Calculated properties

r2SCAN+rVV10 gives Ti2SbS6 (C2/m) a reflectance (λ = 450 nm) of 26 %, a reflectance (λ = 550 nm) of 28 %, a reflectance (λ = 633 nm) of 33 % and a reflectance (λ = 650 nm) of 34 %.
r²SCAN gives Ti3Fe2Co (P4/mmm) a reflectance (λ = 450 nm) of 52 %, a reflectance (λ = 550 nm) of 52 %, a reflectance (λ = 633 nm) of 55 % and a reflectance (λ = 650 nm) of 56 %.
r²SCAN predicts that tetragonal Ru2GaSn (#123) has a reflectance (λ = 450 nm) of 44 %, a reflectance (λ = 550 nm) of 47 %, a reflectance (λ = 633 nm) of 41 % and a reflectance (λ = 650 nm) of 40 %.
r²SCAN gives Pd8GaTe2 (Immm) a reflectance (λ = 450 nm) of 49 %, a reflectance (λ = 550 nm) of 59 %, a reflectance (λ = 633 nm) of 59 % and a reflectance (λ = 650 nm) of 59 %.
r²SCAN gives tetragonal ZrTiSn (#129) a reflectance (λ = 450 nm) of 53 %, a reflectance (λ = 550 nm) of 51 %, a reflectance (λ = 633 nm) of 52 % and a reflectance (λ = 650 nm) of 51 %.
r²SCAN gives GdPaRu2 (P4/mmm) a reflectance (λ = 450 nm) of 54 %, a reflectance (λ = 550 nm) of 52 %, a reflectance (λ = 633 nm) of 51 % and a reflectance (λ = 650 nm) of 52 %.
r²SCAN gives Y3Pd2Ga3Ge (P-62m) a reflectance (λ = 450 nm) of 47 %, a reflectance (λ = 550 nm) of 57 %, a reflectance (λ = 633 nm) of 62 % and a reflectance (λ = 650 nm) of 62 %.
r²SCAN predicts that cubic PtCuAl2 (#225) has a reflectance (λ = 450 nm) of 52 %, a reflectance (λ = 550 nm) of 54 %, a reflectance (λ = 633 nm) of 51 % and a reflectance (λ = 650 nm) of 49 %.
r²SCAN gives Zr5NiSb3 (P63/mcm) a reflectance (λ = 450 nm) of 44 %, a reflectance (λ = 550 nm) of 48 %, a reflectance (λ = 633 nm) of 51 % and a reflectance (λ = 650 nm) of 50 %.
r²SCAN gives tetragonal YPt2Si2 (#129) a reflectance (λ = 450 nm) of 36 %, a reflectance (λ = 550 nm) of 42 %, a reflectance (λ = 633 nm) of 46 % and a reflectance (λ = 650 nm) of 49 %.
r²SCAN gives monoclinic Ta4NbIn (#12) a reflectance (λ = 450 nm) of 53 %, a reflectance (λ = 550 nm) of 55 %, a reflectance (λ = 633 nm) of 58 % and a reflectance (λ = 650 nm) of 58 %.
r²SCAN predicts that monoclinic MgPdSn2 (#11) has a reflectance (λ = 450 nm) of 64 %, a reflectance (λ = 550 nm) of 63 %, a reflectance (λ = 633 nm) of 64 % and a reflectance (λ = 650 nm) of 64 %.
r²SCAN predicts that Y3Pt7Ga4 (C2/m) has a reflectance (λ = 450 nm) of 50 %, a reflectance (λ = 550 nm) of 50 %, a reflectance (λ = 633 nm) of 50 % and a reflectance (λ = 650 nm) of 50 %.
r²SCAN predicts that Sc2Sb (P4/nmm) has a reflectance (λ = 450 nm) of 38 %, a reflectance (λ = 550 nm) of 33 %, a reflectance (λ = 633 nm) of 44 % and a reflectance (λ = 650 nm) of 45 %.
r²SCAN predicts that tetragonal Gd5Mg3 (#123) has a reflectance (λ = 450 nm) of 51 %, a reflectance (λ = 550 nm) of 55 %, a reflectance (λ = 633 nm) of 55 % and a reflectance (λ = 650 nm) of 55 %.
r²SCAN predicts that tetragonal MnFeAl (#129) has a reflectance (λ = 450 nm) of 49 %, a reflectance (λ = 550 nm) of 52 %, a reflectance (λ = 633 nm) of 58 % and a reflectance (λ = 650 nm) of 58 %.